Calculated properties

With OFR2, we obtain for Sc<sub>2</sub>PtAl<sub>4</sub>Sn<sub>2</sub> in I4/mmm a density of states within about 0.2 eV of the Fermi energy of 0.394 states/eV per atom.
Calculations on MgAu<sub>8</sub> in I4/mmm with LAK yield a density of states within about 0.2 eV of the Fermi energy of 0.301 states/eV per atom.
With DFT (r2SCAN), we obtain for AgCu<sub>4</sub>CoSn<sub>2</sub> in Pmm2 a density of states within about 0.2 eV of the Fermi energy of 0.476 states/eV per atom, a spin polarization ratio near the Fermi energy of -44.26 % and a maximum atom-resolved spin moment of 1.673 μ_B.
With DFT (r2SCAN), we obtain for V<sub>2</sub>CrMo in P4/mmm (at the lattice parameters of V<sub>2</sub>CrMn) a density of states within about 0.2 eV of the Fermi energy of 0.650 states/eV per atom, a mean Fermi speed of 6.358 10⁵ m/s, a Voigt–Reuss–Hill shear modulus of 96.79 GPa, a modulus of elasticity (Hill average) of 266.1 GPa, a second-order elastic constant C<sub>11</sub> of 475.7 GPa and a second-order elastic constant C<sub>12</sub> of 341.1 GPa.
Calculations on cubic barium nickelate (at the lattice parameters of SrNiO<sub>3</sub>) with DFT (PBEsol) yield a density of states within about 0.2 eV of the Fermi energy of 0.961 states/eV per atom and a maximum atom-resolved spin moment of 0.611 μ_B.
With DFT (PBEsol), we obtain for Sc<sub>4</sub>Sb<sub>2</sub>AsP in P-3m1 a density of states within about 0.2 eV of the Fermi energy of 0.334 states/eV per atom, a Voigt–Reuss–Hill shear modulus of 44.45 GPa, a modulus of elasticity (Hill average) of 113.4 GPa, a second-order elastic constant C<sub>11</sub> of 119.7 GPa, a second-order elastic constant C<sub>12</sub> of 53.52 GPa and a second-order elastic constant C<sub>13</sub> of 69.97 GPa.
Calculations on PdAu<sub>2</sub>In<sub>2</sub> in P-3m1 with DFT (LDA) yield a density of states within about 0.2 eV of the Fermi energy of 0.377 states/eV per atom.
Calculations on FeCo2Pt in P4/mmm with PBEsol+SOC yield a density of states within about 0.2 eV of the Fermi energy of 1.051 states/eV per atom, a maximum atom-resolved spin moment of 2.706 μ_B and a maximum absolute site-resolved orbital moment m<sub>orb</sub> of 0.075 μ_B.